Simulation summary

| Compound | System | Theory | Remark | Result |
|---|---|---|---|---|
| a-SiO<sub>2</sub> with a surface OH coverage of 4.1 per nm² | reaction O-H* + AlCl3 → O-AlCl2* + HCl at a full inhibitor layer of (dimethylamino)trimethylsilane (bound by SiMe3(NMe2) + H* → SiC3H9* + C2H7N; 2.8 per nm²), 1.45 nm² cell | r2SCAN+rVV10 | one patch of a glass that a learned potential made; the slab has a lower form | transition-state Bader charge of the reacting O atom -1.65 e; transition-state Bader charge of the reacting H atom 0.41 e; transition-state Bader charge of the reacting Al atom 2.53 e; transition-state Bader charge of the reacting Cl atom -0.45 e |
| a-HfO<sub>2</sub> with a surface OH coverage of 6.7 per nm² | reaction O-H* + HfCp2Me2 → O-Hf(C5H5)Me2* + CpH (HfCp2Me2 = bis(cyclopentadienyl)dimethylhafnium) at a full inhibitor layer of butanethiol (bound by BuSH + OH* → C4H9S* + H2O; 3.3 per nm²), less one molecule per cell,, 1.19 nm² cell | r2SCAN+rVV10 | one patch of a glass that a learned potential made | transition-state Bader charge of the reacting O atom -1.29 e; transition-state Bader charge of the reacting H atom 0.43 e; transition-state Bader charge of the reacting Hf atom 2.32 e; transition-state Bader charge of the reacting C atom -0.19 e |
| a-Al<sub>2</sub>O<sub>3</sub> with a surface OH coverage of 7.2 per nm² | reaction O-H* + WCl5 → O-WCl4* + HCl at a full inhibitor layer of (dimethylamino)trimethylsilane (bound by SiMe3(NMe2) + H* → SiC3H9* + C2H7N; 2.7 per nm²), less one molecule per cell,, 1.11 nm² cell | r2SCAN+rVV10 | an unconfirmed saddle; one patch of a glass that a learned potential made; the slab has a lower form | transition-state Bader charge of the reacting O atom -0.96 e; transition-state Bader charge of the reacting H atom 0.45 e; transition-state Bader charge of the reacting W atom 2.37 e; transition-state Bader charge of the reacting Cl atom -0.50 e |